We ran PBEsol on rhombohedral ZnCd₃O₈ (zinc cadmium oxide) [R3̄, No. 148] and found that its directional harmonic mean hole mass ⟨1/mh*⟩⁻¹ is 1.134 mₑ, its modulus of rigidity (Hill average) is 43.03 GPa, its Hill Young's modulus EH is 116.2 GPa, its maximum zone-centre vibrational frequency of the computational cell is 888.5 cm-1, its formation energy referenced to the Pa3̄ phases of ZnO₂ and CdO₂ is 19.82 meV atom⁻¹ and its Poisson's ratio (Voigt–Reuss–Hill average) is 0.350.
When tetragonal BaPbCl₄ (barium lead chloride) [P4/mmm, No. 123] is calculated with BLYP, the computed maximum bandgap in the neighbourhood of the Fermi energy is 3.242 eV and the computed energy of the lowest unoccupied state relative to the highest occupied state is 3.242 eV.
We ran PBEsol on LaIrSn3 [I4mm] and found that its lowest ω_opt(Γ) (< 0 if imaginary) is 61.79 cm-1.
We ran HSE06 on trigonal PtTe₂ (platinum telluride) [P3̄m1, No. 164] and found that its electronic DOS in a window of about ±0.4 eV centered on the Fermi energy is 0.298 states/eV per atom.
We ran HSE12s on WMo3P6SbAs [Cm] and found that its volume is 15 A^3/atom.
We ran PBEsol on a neutral missing Se atom in a sheet of BiSeBr (36-site supercell, all Δμ = 0 relative to the elemental phases) and found that its formation energy E_f is 1.8 eV.
We ran HSE06 on Al substituting for Hg (next to 2 Se and 2 Te) in Hg2Zn4SeTe5 [Cm] (1 in 6) (remark: doubtful: it includes the strain energy of another functional's geometry) and found that its substitution energy E_sub is 0.1 eV.
We ran PBEsol on monoclinic V₆C₅ (110) [C2/m, No. 12] (d_slab = 12.5 Å) and found that its specific surface energy is 3.3 J m⁻².
We ran HISS+SOC on α-ThCl₄ and found that its computed minimum direct band gap is 6.205 eV.
When the (010) surface of BeZnS2 [Cm] (3.6 Å film) is calculated with PBEsol, the E_vac − E_VBM is 6.4 eV.
We ran r²SCAN on Co substituting for Rh (site 1 of 3) in La2Rh5B4 [Fmmm] (1 in 15) and found that its electronic DOS in a window of about ±0.4 eV centered on the Fermi energy is 0.342 states/eV per atom.
When the (100) surface plane of tetragonal TaB₂ (tantalum boride) [I4₁/amd, No. 141] (d_slab = 4.8 Å) is calculated with PBEsol, the specific surface energy is 3.1 J m⁻².
When the (101̄0) surface plane of rhombohedral Hf₂Te₃ (hafnium telluride) [R3̄, No. 148] (d_slab = 7.9 Å) is calculated with r²SCAN, the specific surface energy is 0.6 J m⁻².
We ran r2SCAN-L on trigonal Pt₄Se₇Te [P3m1, No. 156] and found that its electronic DOS in a window of about ±0.4 eV centered on the Fermi energy is 0.280 states/eV per atom.
When Sn substituting for Zn in Cu2ZnGeTe4 [I-42m] (1 in 4) is calculated with MACE-MPA-0+D3(BJ) (machine-learned potential), the substitution energy E_sub is 0.9 eV.
We ran rMS-RPBEl on an In atom occupying a Ti lattice site in Cu3Au-type Pt₃Ti (1 out of 8) and found that its electronic DOS in a window of about ±0.4 eV centered on the Fermi energy is 0.455 states/eV per atom.